{"compound": "ZrHf₅N₆", "space_group": "C2/m", "method": "PET-OMAD-S (machine-learned potential)", "incompressibility [GPa]": 261}
{"compound": "Co", "space_group": "Fm3̄m", "method": "DFT-LDA", "incompressibility [GPa]": 261, "experiment": "bulk modulus 187 GPa (fcc)"}
{"compound": "Zn₅SeTe₄", "space_group": "R3m", "method": "MACE-MPA-0 (machine-learned potential)", "incompressibility [GPa]": 47}
{"compound": "FeAs2", "space_group": "Pnnm", "method": "MACE-MPA-0+D3(BJ) (machine-learned potential)", "incompressibility [GPa]": 165}
{"compound": "HfW₃O₈", "space_group": "P2/m", "method": "GGA-PBE", "incompressibility [GPa]": 247}
{"compound": "Cd₂HgO₃", "space_group": "Cm", "method": "SevenNet-l3i5 (machine-learned potential)", "incompressibility [GPa]": 82}
{"compound": "RbScFeN2", "space_group": "P-4m2", "method": "MACE-MPA-0 (machine-learned potential)", "remark": "not the ground state", "incompressibility [GPa]": 39}
{"compound": "Al₂SeS", "space_group": "R3m", "method": "PET-OMAD-S+D3(BJ) (machine-learned potential)", "incompressibility [GPa]": 38}
{"compound": "Pt₂HfCa", "space_group": "Amm2", "method": "PET-OMAD-S (machine-learned potential)", "incompressibility [GPa]": 110}
{"compound": "B6N5As", "space_group": "Cm", "method": "GFN1-xTB (tight binding)", "incompressibility [GPa]": 299}
{"compound": "Zn₃HgS₂Se₂", "space_group": "P3m1", "method": "DFT-LDA", "incompressibility [GPa]": 72}
{"compound": "GaY₂N₃", "space_group": "I4/mmm", "system": "on the lattice of Y2InN3", "method": "GGA-PBEsol", "incompressibility [GPa]": 117}